Calculated properties

GGA-PBEsol run on ScZnAlO₄(112̄0) surface (R3m, no. 160), 4.9 Å slab finished: mean distance to the closest neighbouring atom = 1.849 angstrom, film thickness measured between the outermost atomic centers = 4.741 angstrom, shortest nearest-neighbor distance = 1.701 angstrom
GGA-PBE run on K, (0001) thin film, ~8 Å thick, outermost K replaced by Rb finished: calculated band gap = 0.00 eV
GGA-PBEsol run on Sn2CGe (R3m), (11-20) surface, 7.8 Å film finished: mean distance to the closest neighbouring atom = 2.275 angstrom, film thickness measured between the outermost atomic centers = 7.343 angstrom, shortest nearest-neighbor distance = 2.116 angstrom
GGA-PBE run on BaPbHf₂O₆ (Pmm2, no. 25), neutral interstitial Ba (Baᵢ), 30-atom simulation cell, with respect to the elemental phases finished: E_form = 2.28 eV